Calculated properties

1. In5Bi in R32: DFT-PBEsol density of states within about 0.4 eV of the Fermi level 0.477 states/eV per atom
2. anti-bixbyite Mg₃N₂, point defect Mo_Mg, 1 in 24: DFT-PBEsol net spin moment of the cell 3.926 μB, largest spin moment on one atom 1.485 μB
3. Ta₂Si in No. 140, point defect Hf_Ta, 1 in 16: MS-PBEl (remark: doubtful: it includes the strain energy of another functional's geometry) substitution energy -0.24 eV
4. Sr₂PtH₆ in No. 64, neutral point defect Hᵢ, 36-atom cell: hybrid DFT (HSE06) (remark: doubtful) calculated widest gap near the Fermi level 0.830 eV, net spin moment of the cell 0.000 μB, largest spin moment on one atom 0.000 μB
5. CdVO₃(100) slab in No. 62, 14.3 Å film: hybrid DFT (HSE06) mean distance to the nearest neighbour 1.859 Å, distance between the film's outermost nuclei 12.45 Å, shortest distance between two atoms 1.654 Å
6. NbMnIrAl in F-43m, (110) surface, 4.3 Å film: hybrid DFT (HSE06) calculated band gap 0.00 eV
7. LaYInGa(110) slab in No. 99, 13.0 Å film: DFT (LDA) work function 3.66 eV
8. TaWSi4 in C2/m, neutral Ta vacancy, 36-atom cell: DFT-PBEsol density of states within about 0.4 eV of the Fermi level 0.296 states/eV per atom
9. GeSiO4 in P-421m, (001) surface, 5.6 Å film: DFT-PBEsol ionization potential 8.03 eV
10. MgZnS₂(010) slab in No. 62, 7.3 Å film: DFT (LDA) (remark: doubtful: the cells may differ in a second way, such as a distortion that only some of them made, so their differences needn't come from the stated change) ionization potential 6.46 eV
11. GaAl2As2Sb in Imm2, (010) surface, 18.5 Å film: hybrid DFT (HSE06) surface energy 0.82 J/m²
12. Ru₂CoPtAl₄ in No. 65, neutral point defect Ru_Pt, 32-atom cell: DFT (r2SCAN) mean outward shift of the defect site's first shell of neighbours -0.015 Å, largest shift of a host atom 0.047 Å